Simulation summary

With HSE06, we obtain for WO₃ (space group #62) a theoretical direct band gap of 3.60 eV. In the lab, WO3 (P21/c) shows a smallest direct gap of 3.5 eV (direct optical gap, photoelectrochemical).

With HSE06+SOC, we obtain for the In₀.₂₅Al₀.₁₂₅Ga₀.₆₂₅N/AlN interface, pseudomorphic on Al₀.₁₈₇₅Ga₀.₈₁₂₅N(0001) (remark: this method failed a lab check: barrier for holes) a ΔEv (In₀.₂₅Al₀.₁₂₅Ga₀.₆₂₅N relative to AlN) of 0.798 eV.

Calculations on the α-Li₂O (111)/trigonal MgAl₂C₂ (101̄1) interface, coincidence cell 2 with r2SCAN+rVV10 with HSE06 band edges yield a ΔEv (Li₂O relative to MgAl₂C₂) of -3.37 eV and a ΔEc (Li₂O relative to MgAl₂C₂) of 0.773 eV.

With HSE06+SOC, we obtain for the Ga₀.₈₁₂₅In₀.₁₈₇₅P/ZnSe₀.₅S₀.₅ interface, pseudomorphic on In₀.₁₂₅Ga₀.₈₇₅P(110) a ΔEv (Ga0.8125In0.1875P relative to ZnSe0.5S0.5) of 0.714 eV, a theoretical energy gap of Ga0.8125In0.1875P of 2.13 eV and a theoretical energy gap of ZnSe0.5S0.5 of 2.77 eV.

Calculations on the tetragonal MgH₂ (100)/hexagonal MoTe₂ (0001) interface with r2SCAN+rVV10 with HSE06 band edges yield a ΔEv (MgH₂ relative to MoTe₂) of -1.83 eV and a ΔEc (MgH₂ relative to MoTe₂) of 1.84 eV.

Calculations on cubic InP (110) on top of cubic RbH (110), coincidence cell 2 with r2SCAN+rVV10 yield a separation work of 1.15 J m⁻², a shortest interfacial contact distance of 1.87 angstrom and an interface dipole of 3.23 eV.

With r2SCAN, we obtain for Ga₃Ti₂Hf₂Lu₂N₃ (space group #36) an enthalpy of formation of -1.3 eV atom⁻¹.

With r2SCAN+rVV10, we obtain for tetragonal CdZnTe₂ (100) [zincblende (110)] on top of cubic BP (110) a separation work of 0.901 J m⁻², a shortest interfacial contact distance of 2.34 angstrom and an interface dipole of -0.796 eV.

With r2SCAN+rVV10, we obtain for face-centered cubic Au (111) on top of rhombohedral Al₄C₃ (0001) (remark: this method failed a lab check: work of separation) a separation work of 1.09 J m⁻².

Calculations on CdSrPF (space group #129) with HSE06 yield a theoretical band gap of 2.1 eV.

With r2SCAN+rVV10 with HSE06 band edges, we obtain for the WC-type ZrTe (101̄0)/B1 MgO (100) interface (remark: this method failed a lab check: a barrier's change between two metals on one substrate) an n-type SBH of 4.62 eV and a p-type SBH of 2.07 eV.

With r2SCAN+rVV10, we obtain for orthorhombic AuSn₄ (110) on top of cubic NaBr (100), coincidence cell 2 a shortest interfacial contact distance of 3.30 angstrom and an interface dipole of 0.419 eV.